Compound	Space group	Case	Method	Result
Hf3S3Se2Te	P3m1	neutral S-on-Te antisite, 36-atom cell	r2SCAN+D3(BJ)	mean density of states in a window of roughly ±0.4 eV centred on E_F 0.113 states/eV per atom
Ru4Co4Au	I4/mmm	-	HSEsol	calculated electronic band gap 0.00 eV
CsPdBr3	C2/m	(010) surface, 21.4 Å film	HSE06	calculated E_g^dir 2.759 eV
pyrite PtN2	-	Ga_{N}, 1/16 substitution	r2SCAN	ΔE_sub 3.51 eV